r²SCAN+rVV10 gives the Wulff shape of cubic (Fm-3m) HfO2 (bare, built from the faces (100), (110), (111)) (remark: not checked against measurements; rests on films that keep their phase only while their symmetry is held) an area share of the (111) faces of 100 %, an area share of the (100) faces of 0.0 % and an area share of the (110) faces of 0.0 %.

r²SCAN+rVV10 predicts that the Wulff shape of polar orthorhombic (Pca21) ZrO2 (polar axis c, with water at a chemical potential of -1.0 eV from a free molecule's energy at 0 K, built from the faces (001), (010), (011), (100), (101), (110), (111)) (remark: not checked against measurements) has an area share of the (111) faces of 33 %, an area share of the (100) faces of 7 %, an area share of the (010) faces of 8 %, an area share of the (001) faces of 16 %, an area share of the (110) faces of 27 % and an area share of the (011) faces of 4 %.